Computed values

| Formula | Symmetry | Theory | Remark | Enthalpy of mixing ΔH_mix from the I-4 end members In4N2PAs and Al4N2PAs [meV per atom] |
|---|---|---|---|---|
| AlIn3N2PAs | P1, triclinic | AM05 | doubtful: it includes the strain energy of another functional's geometry | -3.846 |